Simulation summary

Q: What does anisotropic Eliashberg theory in r²SCAN give for Ti2AlO (P63/mmc) (spin-orbit: if heavy)?
A: The r2SCAN superconducting critical temperature from the anisotropic Eliashberg equations with any spin–orbit coupling (SOC) correction applied is 1.3 K.

Q: What does anisotropic Eliashberg theory in r²SCAN give for α-Ti2Be17 (spin-orbit: if heavy)?
A: The r2SCAN superconducting critical temperature from the anisotropic Eliashberg equations with any spin–orbit coupling (SOC) correction applied is 0.0 K.

Task: estimate the anisotropic Eliashberg theory in r²SCAN result for MgAl3 (P3m1).
Answer: r2SCAN superconducting critical temperature from the anisotropic Eliashberg equations with any spin–orbit coupling (SOC) correction applied 1.3 K

Q: What does anisotropic Eliashberg theory in r²SCAN give for NbBeSi (P63/mmc) (spin-orbit: if heavy)?
A: The r2SCAN superconducting critical temperature from the anisotropic Eliashberg equations with any spin–orbit coupling (SOC) correction applied is 0.7 K.